First-principles data

[r²SCAN] monoclinic Cs2HfF4Br2 [C2/m, no. 12], (001)-plane biaxial strain: +1%: largest F–ligand distance in the first coordination shell = 1.973 angstrom, lattice strain Δd/d_0 of the (001) planes = -0.800 %
[r2SCAN+D3(BJ)] C2F6Hg2O6S2 [P-1], at 1.5 GPa: largest F–ligand distance in the first coordination shell = 1.332 angstrom, relative volume change = -8.096 %
[HSE] K2HfHF5 [Amm2], at 4 GPa: largest F–ligand distance in the first coordination shell = 2.547 angstrom, relative volume change = -6.084 %
[HSE06+D3] F [Fmmm], at 2 GPa: largest F–ligand distance in the first coordination shell = 1.388 angstrom, relative volume change = -17.38 %
[HSE06+D3] monoclinic C6FI2N3O6 [C2, no. 5], ε_[001] = +1%, uniaxial: largest F–ligand distance in the first coordination shell = 1.315 angstrom, average transverse strain = -0.481 %
[r2SCAN+D3(BJ)] monoclinic SbO2IF8 [P2_1/c, no. 14], at p = 6 GPa: largest F–ligand distance in the first coordination shell = 1.869 angstrom, relative volume change = -16.34 %
[HSE06+D3] triclinic CF5NS2 [P-1, no. 2], at p = 4.5 GPa: largest F–ligand distance in the first coordination shell = 1.581 angstrom, relative volume change = -20.68 %
[r2SCAN+D3(BJ)] C10H6Ga2F4N4 [C2/m], -1.5% uniaxial strain along [001]: largest F–ligand distance in the first coordination shell = 1.761 angstrom